DFT results

According to DFT (r2SCAN), ZrWMo4N6 in P3m1 (+3% uniaxial strain along [1-100]) has a density of states within about 0.4 eV of the Fermi level of 0.420 states/eV per atom, an energy relative to the unstrained cell of 12.32 meV/atom and a uniaxial stress, positive in tension of 12.88 GPa. According to DFT (PBEsol), cubic VMn₂Tl in #225 (remark: doubtful) has a lowest optical phonon at the zone centre (negative if imaginary) of 157.5 cm⁻¹. According to TPSS, W3GeSi5 in Imm2 (remark: doubtful) has a density of states within about 0.2 eV of the Fermi level of 0.101 states/eV per atom. At the CHGNet 0.3.0 (machine-learned potential) level, tetragonal ZnSbBiSe in #129 (at 3 GPa) shows a volume of 24.5 Å³ per atom. At the DFT (r2SCAN) level, monoclinic Hf₃Ti₃N₄O₆ in #8 (+2.4% biaxial strain in the (001) plane) shows a longest distance from Hf to its first shell of neighbours of 2.202 Å and a strain normal to the (001) plane of -1.473 %. At the DFT-LDA level, trigonal SnSi₅ in #156 shows a volume of 22.0 Å³ per atom. According to DFT (PBEsol), rhombohedral RhCu in #166 has a formation energy of 0.08 eV per atom. According to MACE-MPA-0 (machine-learned potential), Tl2As2SnS6 in P-3 (+1.5% uniaxial strain along [0001]) has an energy relative to the unstrained cell of 0.564 meV/atom and a uniaxial stress, positive in tension of 0.427 GPa. At the PET-OMAD-S (machine-learned potential) level, Mg4TlSb in R-3m shows a formation energy of -0.19 eV per atom. According to DFT (PBEsol), orthorhombic InPtZn in #74 (+2.4% uniaxial strain along [001]) has a volume of 16.9 Å³ per atom. According to DFT (PBEsol), RuCoNi in P3m1 (+3% biaxial strain in the (0001) plane) has a volume of 12.0 Å³ per atom. According to PET-MAD-S 1.6 (machine-learned potential), tetragonal Ag₂AlGaTe₄ in #82 has a formation energy of -0.40 eV per atom.